Crystal	Space group	Functional	Formation energy from the elements [eV per atom]
CaScB3O7	Cmm2	r²SCAN	-3.06
monoclinic Ag2 Cd1 Se2 Si1 Te2	C2	r²SCAN+rVV10	-0.29